We ran HSE06 hybrid DFT on C4H10N4O2 in P21/c and found that its theoretical minimum vertical gap between the valence and conduction bands is 5.88 eV and its bandgap calculated with spin–orbit coupling (SOC) is 5.76 eV. We ran r2SCAN+U on CaCmV2O6 in Pc and found that its theoretical minimum vertical gap between the valence and conduction bands is 0.71 eV and its bandgap calculated with spin–orbit coupling (SOC) is 0.51 eV. We ran HSE06 hybrid DFT on KNa3MoO5 in C2/m and found that its theoretical minimum vertical gap between the valence and conduction bands is 4.51 eV and its bandgap calculated with spin–orbit coupling (SOC) is 4.50 eV. We ran HSE06 hybrid DFT on Hf2ON2 in P1 and found that its theoretical minimum vertical gap between the valence and conduction bands is 3.44 eV, its bandgap calculated with spin–orbit coupling (SOC) is 3.40 eV and its theoretical E_g^dir (with SOC) is 3.43 eV.